Simulation summary

Y<sub>2</sub>Ni<sub>3</sub>TiGe<sub>4</sub> (P-4m2), Mn atom occupying a Ni lattice site (8-fold site), 1 out of 12 | DFT-r2SCAN (remark: doubtful) | energy of substitution 1.05 eV
ZrNi<sub>4</sub>In (F-43m), Al atom occupying an In lattice site, 1 out of 4 | DFT-r2SCAN | energy of substitution -0.53 eV
ZnS (P3m1), Fe atom occupying a Zn lattice site (site 1 of 8), 1 out of 24 | DFT-HSE06 (remark: doubtful: it includes the strain energy of another functional's geometry) | energy of substitution 0.33 eV
ZnSe, B atom occupying a Zn lattice site, 1 out of 16 | PET-OMat-S+D3(BJ) (machine-learned potential) | energy of substitution 2.69 eV
Cu<sub>11</sub>Al (P-62m), Pd atom occupying a Cu lattice site (site 4 of 4), 1 out of 33 | SevenNet-l3i5 (machine-learned potential) | energy of substitution -0.34 eV
Nb<sub>3</sub>Ir (Pm-3n), Cd atom occupying a Nb lattice site, 1 out of 24 | PET-MAD-S 1.6 (machine-learned potential) | energy of substitution 1.25 eV
tetragonal CeFe2P2 (I4/mmm), La_{Ce}, 1 of 5 replaced | mBEEF (remark: doubtful: it includes the strain energy of another functional's geometry) | energy of substitution 0.15 eV
akimotoite (MgSiO<sub>3</sub>), Y atom occupying a Mg lattice site, 1 out of 8 | rev-vdW-DF2 (remark: doubtful: it includes the strain energy of another functional's geometry) | energy of substitution 3.20 eV
Fe2AlSi (P4/mmm), Mn substituting for Fe, 1 in 16 | r²SCAN+rVV10 (remark: doubtful: it includes the strain energy of another functional's geometry) | energy of substitution -0.54 eV
CaLa2Si2 (P4/mbm), Zn substituting for Si, 1 in 12 | PET-OMat-S (machine-learned potential) | energy of substitution 1.27 eV
AlB2-type MnB<sub>2</sub>, Li atom occupying a Mn lattice site, 1 out of 8 | SevenNet-0 (machine-learned potential) (remark: not the ground state) | energy of substitution -0.50 eV
PdBiS (P213), I substituting for S, 1 in 8 | PET-OMat-S (machine-learned potential) | energy of substitution 0.72 eV